According to LDA on r2SCAN+rVV10 geometries, a shorted FeCAP made of (111)-oriented Pca21 Hf0.5Zr0.5O2 and Ru(0001) electrodes (8 cation planes thick, ordered alloy, hcp Ru strained to fit the film, abrupt single-domain model, polarization counted from cubic fluorite) (remark: the same calculation in HSE06 missed its lab check) has an electron barrier (interface that the polarization points away from) of 1.51 eV, an electron barrier (interface that the polarization points toward) of 1.71 eV, a hole barrier (interface that the polarization points away from) of 2.45 eV and a hole barrier (interface that the polarization points toward) of 2.26 eV.

At the r2SCAN+rVV10 level, a SrRuO3/t-PbTiO3 (P4mm)/SrRuO3 (001) junction with SrO-terminated electrodes at zero bias (short circuit) (17 cation planes thick, ending in TiO2, cubic perovskite SrRuO3 strained to fit the film, abrupt single-domain model, with Sn in place of all the outermost cations at its top interface, polarized toward the top interface) (remark: the same calculation in HSE06 missed its lab check; sensitive to spin; a band edge is near the Fermi level in r2SCAN+rVV10, so carriers may spill into the film) shows an electron barrier (interface that the polarization points away from) of 1.31 eV, an electron barrier (interface that the polarization points toward) of 0.05 eV, a hole barrier (interface that the polarization points away from) of 0.59 eV and a hole barrier (interface that the polarization points toward) of 1.85 eV.

At the LDA on r2SCAN+rVV10 geometries level, a shorted capacitor of polar (Pca21) Hf0.5Zr0.5O2 (001) between W(111) electrodes (8 cation planes thick, ordered alloy, bcc W strained to fit the film, abrupt single-domain model, polarization counted from cubic fluorite) (remark: the same calculation in HSE06 missed its lab check; the electrode is strained by up to 6.7%) shows an electron barrier (interface that the polarization points away from) of 1.25 eV, an electron barrier (interface that the polarization points toward) of 1.83 eV, a hole barrier (interface that the polarization points away from) of 2.76 eV and a hole barrier (interface that the polarization points toward) of 2.18 eV.

According to spin-polarized r2SCAN+rVV10 on geometries relaxed without spin, the Pt(111)/w-Al0.67Sc0.33N(0001)/Pt(111) capacitor in short circuit (12 cation planes thick, ordered alloy with zigzag chains of the rarer cation, fcc Pt strained to fit the film, abrupt single-domain model) (remark: the same calculation in HSE06 missed its lab check) has an electron barrier (interface that the polarization points away from) of 1.86 eV, an electron barrier (interface that the polarization points toward) of 2.18 eV, a hole barrier (interface that the polarization points away from) of 1.47 eV and a hole barrier (interface that the polarization points toward) of 1.14 eV.

According to TASK on r2SCAN+rVV10 geometries, a shorted capacitor of polar (Pca21) ZrO2 (001) between N-ended MoN(0001) electrodes (8 cation planes thick, NiAs-type MoN strained to fit the film, abrupt single-domain model, polarization counted from cubic fluorite) (remark: the same calculation in HSE06 missed its lab check; the electrode is strained by up to 7.6%; an electrode reconstructed) has an electron barrier (interface that the polarization points away from) of 2.04 eV, an electron barrier (interface that the polarization points toward) of 3.70 eV, a hole barrier (interface that the polarization points away from) of 3.09 eV and a hole barrier (interface that the polarization points toward) of 1.43 eV.

At the PBEsol on r2SCAN+rVV10 geometries level, a ferroelectric Pca2_1 HfO2(001) film sandwiched between N-terminated ZrN(111) electrodes under short-circuit conditions (8 cation planes thick, rock-salt ZrN strained to fit the film, abrupt single-domain model, polarization counted from cubic fluorite) (remark: the same calculation in HSE06 missed its lab check; the electrode is strained by up to 6.9%; an electrode reconstructed) shows an electron barrier (interface that the polarization points away from) of 2.34 eV, an electron barrier (interface that the polarization points toward) of 3.46 eV, a hole barrier (interface that the polarization points away from) of 2.12 eV and a hole barrier (interface that the polarization points toward) of 1.00 eV.

According to RPBE on r2SCAN+rVV10 geometries, a wurtzite-type Al0.75Y0.25N(0001) capacitor with Ta-terminated TaN(111) electrodes at zero bias (8 cation planes thick, ordered alloy with zigzag chains of the rarer cation, rock-salt TaN strained to fit the film, abrupt single-domain model) (remark: the same calculation in HSE06 missed its lab check; the electrode is strained by up to 7.8%; an electrode reconstructed) has an electron barrier (interface that the polarization points away from) of 0.81 eV, an electron barrier (interface that the polarization points toward) of 1.20 eV, a hole barrier (interface that the polarization points away from) of 2.05 eV and a hole barrier (interface that the polarization points toward) of 1.66 eV.

At the r2SCAN+rVV10 level, the Al(111)/w-Al0.67Sc0.33N(0001)/Al(111) capacitor in short circuit (16 cation planes thick, ordered alloy with zigzag chains of the rarer cation, fcc Al strained to fit the film, abrupt single-domain model) (remark: the same calculation in HSE06 missed its lab check; an electrode reconstructed) shows an electron barrier (interface that the polarization points away from) of 0.91 eV, an electron barrier (interface that the polarization points toward) of 1.11 eV, a hole barrier (interface that the polarization points away from) of 2.41 eV and a hole barrier (interface that the polarization points toward) of 2.20 eV.

At the LDA on r2SCAN+rVV10 geometries level, an MFM capacitor of tetragonal (P4mm) PbTiO3 (001) with its Rh-terminated RhAl(001) top and bottom electrodes shorted (17 cation planes thick, ending in TiO2, CsCl-type RhAl strained to fit the film, abrupt single-domain model) (remark: the same calculation in HSE06 missed its lab check; the electrode is strained by up to 7.8%; carriers spilled into the film in r2SCAN+rVV10, so barriers and fields reflect a pinned band edge, not the interface) shows an electron barrier (interface that the polarization points away from) of 0.60 eV, an electron barrier (interface that the polarization points toward) of -0.31 eV, a hole barrier (interface that the polarization points away from) of 0.99 eV and a hole barrier (interface that the polarization points toward) of 1.90 eV.

According to PBEsol on r2SCAN+rVV10 geometries, a slab of Pca2_1 HfO2(111) in contact on both sides with the (111) surface of short-circuited copper electrodes (6 cation planes thick, fcc Cu strained to fit the film, abrupt single-domain model, polarization counted from cubic fluorite) (remark: the same calculation in HSE06 missed its lab check; the electrode is strained by up to 6.2%; an electrode reconstructed) has an electron barrier (interface that the polarization points away from) of 1.64 eV, an electron barrier (interface that the polarization points toward) of 1.48 eV, a hole barrier (interface that the polarization points away from) of 2.72 eV and a hole barrier (interface that the polarization points toward) of 2.87 eV.

At the PBEsol on r2SCAN+rVV10 geometries level, a shorted capacitor of wurtzite Al0.67Sc0.33N (0001) between Co-ended CoAl(001) electrodes (8 cation planes thick, ordered alloy with zigzag chains of the rarer cation, CsCl-type CoAl strained to fit the film, abrupt single-domain model) (remark: the same calculation in HSE06 missed its lab check; sensitive to spin) shows an electron barrier (interface that the polarization points away from) of 1.34 eV, an electron barrier (interface that the polarization points toward) of 0.30 eV, a hole barrier (interface that the polarization points away from) of 1.17 eV and a hole barrier (interface that the polarization points toward) of 2.21 eV.

At the HSE06 band edges on the r2SCAN+rVV10 line-up level, a shorted capacitor of wurtzite Al0.67Sc0.33N (0001) between Ti-ended TiB2(0001) electrodes (8 cation planes thick, ordered alloy with zigzag chains of the rarer cation, AlB2-type TiB2 strained to fit the film, abrupt single-domain model) (remark: this method missed its lab check; the electrode is strained by up to 6.8%; sensitive to spin) shows an electron barrier (interface that the polarization points away from) of 0.90 eV, an electron barrier (interface that the polarization points toward) of 2.09 eV, a hole barrier (interface that the polarization points away from) of 3.43 eV and a hole barrier (interface that the polarization points toward) of 2.25 eV.